DFT results

Within r²SCAN+rVV10, Ag2 Cs1 Sr1 Te4 (I4mm, #107) is found to have a formation energy of -0.84 eV/atom.
Within r2SCAN, Zr4Pd2In5 (P2/m) is found to have a formation energy of -0.51 eV/atom.
Within r2SCAN, C5 Ca2 Ni3 Sr2 (C2/m, #12) is found to have a formation energy of -0.24 eV/atom.
K5 O5 U1 (C2/m, #12) was studied in r²SCAN+U, where its formation energy equals -2.22 eV/atom.